| crystal | symmetry | case | method | result |
|---|---|---|---|---|
| Ta3SeS8 | No. 11 | (001) facet | r2SCAN+rVV10 | surface energy γ 0.23 J/m^2 |
| Zn4SnS6 | No. 21 | - | r2SCAN | B_0 55 GPa |
| K3Ta3O6(BO3)2 | No. 189 | (10-11) facet | r2SCAN | surface energy γ 1.19 J/m^2 |
| PbSnPoTe | R3m | - | HSE06 | calculated lowest direct bandgap 0.53 eV |
| KHI2 | No. 14 | gap: HSE06, wavelength: 589, thickness: 500 | an independent-particle absorption spectrum (r2SCAN, shifted to HSE06's gap) | calculated absorption onset offset E_onset − E_g 0.03 eV; refractive index at 589 nm 1.85; birefringence at 589 nm 0.375 |
| pyrochlore TlTaO3 | - | - | r2SCAN | elastic shear modulus 88 GPa; Young's modulus 221 GPa |
| Ca4NdO5 | No. 12 | - | r2SCAN, for the best-conducting or the mean polarisation | lowest plasmon energy (best-conducting or mean polarization) 2.17 eV |
| HgIn2Se4 | No. 111 | temperature: 600, bands: hse06, carriers: holes, doping: 19 | AMSET without the carriers' screening of phonons (r2SCAN's bands fitted to HSE06's, with spin-orbit coupling) | hole mobility at 600 K (AMSET) 6 cm2/V·s; AMSET hole mobility along the second-best axis at 600 K 7 cm2/V·s; POP share of the total hole scattering rate at 600 K (pure crystal) 92 %; Fröhlich scattering rate for holes in the pristine material at 600 K 240.9 per ps; μ_h (p = 10¹⁹ cm⁻³, 600 K, AMSET) 6 cm2/V·s; AMSET electrical conductivity at 600 K for a hole concentration of 10¹⁹ cm⁻³ 10 S/cm |